Calculated properties

Q: What does r2SCAN give for Mg5Pt4Ge (space group P4/mmm) (remark: elastically unstable)?
A: The elastic stiffness C11 is 93.4 GPa, the elastic stiffness C12 is 140 GPa, the elastic stiffness C13 is 93.3 GPa, the elastic stiffness C33 is 133 GPa, the elastic stiffness C44 is 67.5 GPa and the elastic stiffness C66 is 73.8 GPa.

Q: What does r2SCAN give for GdGa (space group Cmcm)?
A: The unscreened Drude ħω_p is 3.41 eV, the smallest principal Drude plasma energy ħω_p is 2.75 eV, the lowest plasmon energy ħω_pl is 13.16 eV, the total solar absorptance of an opaque surface is 53 %, the visible light transmittance of a 10 nm film is 36 % and the width of the hyperbolic frequency range is 0.00 eV.

Q: What does r2SCAN+rVV10 give for rock-salt BaTe (space group Fm-3m)?
A: The bandgap pressure coefficient α_P is -60.0 meV/GPa, the calculated band gap volume deformation potential is 1.94 eV, the calculated slope of the minimum direct gap vs. ln(V/V_0) is 2.03 eV and the incompressibility K is 32.4 GPa.
When it is measured, the bulk modulus is 29.4 GPa (high-pressure x-ray diffraction).

Task: estimate the r2SCAN+rVV10 result for In3PS3 (space group Pmn21).
Answer: calculated smallest direct gap 1.16 eV

Task: estimate the r2SCAN + spin-orbit coupling result for ordered Rb0.5Li0.5LaO2 (space group Cmcm).
Answer: SOC-induced valence-band spin splitting 0.00 meV, α (VB spin splitting) 0.00 eV Å, conduction band spin-splitting energy 0.00 meV and spin-splitting coefficient α_CB 0.00 eV Å

Task: estimate the r2SCAN result for Li2MgIrO4 (space group P2/m).
Answer: closest Ir–O contact distance 2.02 Å, closest Li–O contact distance 2.06 Å and closest Mg–O contact distance 2.06 Å

Task: estimate the r2SCAN result for Nb2V2GeSi (space group P4mm).
Answer: small-sphere absorption in water over the 400–700 nm range 11 μm²/μm³ and small-sphere absorption in water over the 700–1350 nm range 5.0 μm²/μm³

Task: estimate the r2SCAN result for CrMnGa (space group I4mm).
Answer: average atomic basin volume of chromium from Bader analysis 12.8 Å3, average atomic basin volume of manganese from Bader analysis 13.5 Å3 and average atomic basin volume of gallium from Bader analysis 16.6 Å3